Computed values

r2SCAN meta-GGA predicts that a slab cut parallel to the (100) plane of ZrS (about 9 Å thick, with Te for the outermost S) has a mean density of states in a window of roughly ±0.2 eV centred on E_F of 0.682 states/eV per atom.
vdW-DF3-opt2 predicts that Pd2La3Si2N3 (space group I4/mmm, tetragonal) has a mean density of states in a window of roughly ±0.2 eV centred on E_F of 0.388 states/eV per atom.
DFT (PBEsol) gives β-Mn-type Al2Mo3C(0 0 1) (3.4 Å film) a mean density of states in a window of roughly ±0.2 eV centred on E_F of 0.851 states/eV per atom.
DFT (PBEsol) gives Cu8As(1 0 0) (space group I4/mmm, tetragonal) (7.7 Å film) a mean density of states in a window of roughly ±0.2 eV centred on E_F of 0.235 states/eV per atom.
DFT (PBEsol) predicts that Zn6CuHf2(10-10) (space group P-3m1, trigonal) (9.2 Å film) has a mean density of states in a window of roughly ±0.2 eV centred on E_F of 0.619 states/eV per atom.
r2SCAN meta-GGA predicts that CuYSb2(1 0 0) (space group P4/nmm, tetragonal) (4.3 Å film) has a mean density of states in a window of roughly ±0.2 eV centred on E_F of 0.137 states/eV per atom.
r2SCAN meta-GGA predicts that SnAg (space group I4/m, tetragonal) has a mean density of states in a window of roughly ±0.2 eV centred on E_F of 0.363 states/eV per atom.
r2SCAN meta-GGA predicts that the (101) surface of MnFe2Ni3 (space group P4/mmm) (9.5 Å film) has a mean density of states in a window of roughly ±0.2 eV centred on E_F of 0.586 states/eV per atom, a spin polarization around the Fermi energy of -41.46 % and a maximum local spin moment of 3.805 Bohr magnetons.